Simulation summary

r2SCAN meta-GGA gives oxygen vacancy in TiN(001)/m-ZrO2(010)/TiN(001) stack with oxygen content raised by 5.5 atoms per nm² (9.7 Å from the electrode's outer plane at interface 1, in the monoclinic ZrO2, at a site bonded to 4 Zr, 9.2×10¹³ per cm²) (remark: one site in one model; not checked against measurements) a ΔE_f at the gate-electrode Fermi level, O2 molecules as reference of 6.38 eV, a ΔE for O scavenging from this site into an inner N site of the electrode, displaced N towards or into the interface (negative if favourable) of 5.52 eV, an oxygen scavenging energy of this site, with the O filling an existing N vacancy of the electrode (negative = favorable) of 1.53 eV and a reaction energy for moving this site's oxygen atom to the nearer interface (negative = exothermic) of 4.45 eV.
LAK predicts that Al on W's site in a stack of monoclinic HfO2(010) between W(110) electrodes (in the electrode's outer plane at interface 1, at a site bonded to 2 O + 8 W, 9.4×10¹³ per cm²) (remark: one site in one model; includes another atom's leaving its site; includes a wider rearrangement of the stack; far spins add noise; not checked against measurements) has a formation energy at the electrode's Fermi level (against fcc Al and bcc W) of -1.16 eV.
r2SCAN meta-GGA predicts that the O_N substitutional defect in the TiN(001)/m-HfO2(010)/TiN(001) heterostructure (4.2 Å inside the electrode from interface 2, at a site bonded to 6 Ti, 9.4×10¹³ per cm²) (remark: one site in one model; not checked against measurements) has a formation energy with the electron reservoir at the electrode Fermi level and O2 and N2 molecules as the atomic reservoirs of -1.75 eV.
HSE06 hybrid DFT predicts that interstitial H in a stack of amorphous HfO2 between Ru(0001) electrodes (1.1 Å from the electrode's outer plane at interface 1, 10.5×10¹³ per cm²) (remark: one site in one model; run without spin; not checked against measurements) has a ΔE_f at the gate-electrode Fermi level, H2 molecules as reference of -0.54 eV.
DFT (PBEsol) gives an O vacancy in a stack of amorphous HfO2 and amorphous SiO2 between TiN(001) electrodes with 1.7 more O per nm² (2.0 Å from the electrode's outer plane at interface 2 (with the amorphous SiO2), at a site bonded to 1 Si + 1 Ti, 8.6×10¹³ per cm²) (remark: one site in one model; not checked against measurements) a ΔE_f at the gate-electrode Fermi level, O2 molecules as reference of 5.37 eV, an oxygen scavenging energy of this site, with the O ending as an interstitial in the electrode interior (negative = favorable) of 6.92 eV, an oxygen scavenging energy of this site, with the O filling an existing N vacancy of the electrode (negative = favorable) of 1.12 eV and a reaction energy for moving this site's oxygen atom to the nearer interface (negative = exothermic) of 3.18 eV.
LAK predicts that an O vacancy in a stack of amorphous HfO2 between TaN(001) electrodes with 4.8 more O per nm² (3.8 Å from the electrode's outer plane at interface 2, in the amorphous HfO2, at a site bonded to 3 Hf, 8.0×10¹³ per cm²) (remark: one site in one model; includes a wider rearrangement of the stack; not checked against measurements) has a ΔE_f at the gate-electrode Fermi level, O2 molecules as reference of 5.00 eV, an oxygen scavenging energy of this site, with the O filling an existing N vacancy of the electrode (negative = favorable) of 3.37 eV and a reaction energy for moving this site's oxygen atom to the nearer interface (negative = exothermic) of 2.11 eV.
DFT (PBEsol) predicts that F substituting for O in a stack of amorphous SiO2 sandwiched between TaN(001) electrodes, with 4.0 nm⁻² of excess O (2.5 Å from the electrode's outer plane at interface 1, at a site bonded to 1 Si + 1 Ta, 8.0×10¹³ per cm²) (remark: one site in one model; not checked against measurements) has a formation energy with the electron reservoir at the electrode Fermi level and F2 and O2 molecules as the atomic reservoirs of 0.29 eV.
HSE06 hybrid DFT predicts that an O vacancy in a stack of amorphous Al2O3 between TaN(001) electrodes with 4.8 more O per nm² (7.8 Å from the electrode's outer plane at interface 2, in the amorphous Al2O3, at a site bonded to 3 Al, 8.0×10¹³ per cm²) (remark: one site in one model; not checked against measurements) has a ΔE_f at the gate-electrode Fermi level, O2 molecules as reference of 6.57 eV, an oxygen scavenging energy of this site, with the O ending as an interstitial in the electrode interior (negative = favorable) of 6.10 eV and a reaction energy for moving this site's oxygen atom to the nearer interface (negative = exothermic) of 3.76 eV.
LAK gives Cl on O's site in a stack of orthorhombic Hf0.5Zr0.5O2 between TiN(111) electrodes with 5.6 more O per nm² (1.5 Å from the electrode's outer plane at interface 1, at a site bonded to 2 Hf + 3 Ti, 6.3×10¹³ per cm²) (remark: one site in one model; not checked against measurements) a formation energy with the electron reservoir at the electrode Fermi level and Cl2 and O2 molecules as the atomic reservoirs of 5.85 eV.
HSE06 hybrid DFT gives interstitial O in the stack Ru(0001)/amorphous SiO2/Ru(0001), with 1.1 additional O/nm² (3.5 Å inside the electrode from interface 1, 10.5×10¹³ per cm²) (remark: one site in one model; run without spin; not checked against measurements) a ΔE_f at the gate-electrode Fermi level, O2 molecules as reference of 1.16 eV.
LAK predicts that Ti_Al in the Mo(110)/a-Al2O3/Mo(110) stack with 6.2 excess O per nm² (2.3 Å from the electrode's outer plane at interface 1, at a site bonded to 5 O, 8.9×10¹³ per cm²) (remark: one site in one model; includes another atom's leaving its site; includes a wider rearrangement of the stack; not checked against measurements) has a formation energy at the electrode's Fermi level (against hcp Ti and fcc Al) of -0.27 eV.
DFT (PBEsol) predicts that Si on Mo's site in a stack of monoclinic HfO2(010) between Mo(110) electrodes with 5.6 more O per nm² (in the electrode's outer plane at interface 1, at a site bonded to 9 Mo + 2 O, 9.4×10¹³ per cm²) (remark: one site in one model; includes another atom's leaving its site; includes a wider rearrangement of the stack; not checked against measurements) has a formation energy at the electrode's Fermi level (against Si and bcc Mo) of -0.81 eV.
DFT (PBEsol) predicts that tantalum on hafnium's site in a stack of monoclinic HfO2(001) sandwiched between TaC(001) electrodes (3.3 Å from the electrode's outer plane at interface 1, in the monoclinic HfO2, at a site bonded to 1 C + 5 O, 7.5×10¹³ per cm²) (remark: one site in one model; the defect moves or rebonds away from this site; includes another atom's leaving its site; includes a wider rearrangement of the stack; not checked against measurements) has a formation energy at the electrode's Fermi level (against bcc Ta and hcp Hf) of 1.99 eV.
DFT (PBEsol) predicts that substitutional H at the O site in an amorphous Al2O3 stack between W(110) electrodes with 6.2 extra O/nm² (1.5 Å from the electrode's outer plane at interface 1, at a site bonded to 1 Al + 3 W, 8.8×10¹³ per cm²) (remark: one site in one model; the defect moves or rebonds away from this site; not checked against measurements) has a formation energy with the electron reservoir at the electrode Fermi level and H2 and O2 molecules as the atomic reservoirs of 3.72 eV.
r2SCAN meta-GGA predicts that interstitial F in a stack of monoclinic HfO2(001) between Ti3AlC(001) electrodes (7.6 Å from the electrode's outer plane at interface 1, in the monoclinic HfO2, 7.5×10¹³ per cm²) (remark: one site in one model; the defect moves or rebonds away from this site; only one void was searched; not checked against measurements) has a ΔE_f at the gate-electrode Fermi level, F2 molecules as reference of -4.36 eV.
DFT (PBEsol) predicts that interstitial O in a stack of orthorhombic Hf0.5Zr0.5O2 between W(001) electrodes with 6.0 more O per nm² (in the electrode's outer plane at interface 2, 7.5×10¹³ per cm²) (remark: one site in one model; includes a wider rearrangement of the stack; not checked against measurements) has a ΔE_f at the gate-electrode Fermi level, O2 molecules as reference of -3.40 eV.